## IrSnSe4 (P2/m)
rev-vdW-DF2 results
formation energy: -0.3 eV/atom

## Ta3Cr3C2N4 (P3m1)
MACE-MPA-0 (machine-learned potential) results
volume: 10 Å³/atom

## monoclinic benzene (C6H6) (P21/c), at 0.5 GPa
HSE06+D3 results
calculated band gap: 5.3 eV

## Sc2In2P3F3 (C2)
GW (G0W0@PBE) results
calculated band gap: 1.2 eV

## Ca3N2 (P63/mmc)
PBEsol+D3(BJ) results
volume: 18 Å³/atom

## RbCN (Pmmn)
MACE-MPA-0 (machine-learned potential) results
volume: 26 Å³/atom

## B2S2O9 (C2), (001) biaxial strain, ε = +1.5%
LDA results
remark: doubtful
hole mass (harmonic mean over directions): 2.992 m_e

## Mn2Fe5Al (I4/mmm)
optB88-vdW results
magnetic moment: 1.1 μB/atom